DFT results

Task: estimate the r2SCAN result for the (100) surface of Cu2CdIn2Se5 (space group Cm).
Answer: surface energy σ 0.46 J m-2

Task: estimate the r2SCAN result for the (100) surface of Ba2Nb5O9 (space group P4/mmm).
Answer: surface energy σ 1.33 J m-2

Task: estimate the r2SCAN result for a monoclinic TiMo5(40-1) slab (space group C2/m, No. 12).
Answer: surface energy σ 3.12 J m-2

Q: What does r2SCAN give for the (10-14) surface of BaSrPb6 (space group R-3m)?
A: The surface energy σ is 0.37 J m-2.

Task: estimate the r2SCAN result for a rhombohedral Ti3N2(11-20) slab (space group R-3c, No. 167).
Answer: surface energy σ 2.70 J m-2

Task: estimate the r2SCAN result for a CaFe2O4-type CaGa2O4(001) slab.
Answer: surface energy σ 1.31 J m-2

Task: estimate the r2SCAN result for a rhombohedral La2MgNi16(01-12) slab (space group R3m, No. 160).
Answer: surface energy σ 1.82 J m-2

Q: What does r2SCAN give for an orthorhombic MnNi2(010) slab (space group Immm, No. 71)?
A: The surface energy σ is 2.30 J m-2.

Q: What does r2SCAN+rVV10 give for a tetragonal Cd2AsBr(102) slab (space group I-42d, No. 122)?
A: The surface energy σ is 0.44 J m-2.

Q: What does r2SCAN+rVV10 give for a monoclinic BaGeS3(001) slab (space group P21/c, No. 14)?
A: The surface energy σ is 0.55 J m-2.

Q: What does r2SCAN give for a tetragonal SrCd2Ga2(110) slab (space group I4/mmm, No. 139)?
A: The surface energy σ is 0.90 J m-2.

Task: estimate the r2SCAN result for a tetragonal TcFeAl(105) slab (space group I4mm, No. 107).
Answer: surface energy σ 2.42 J m-2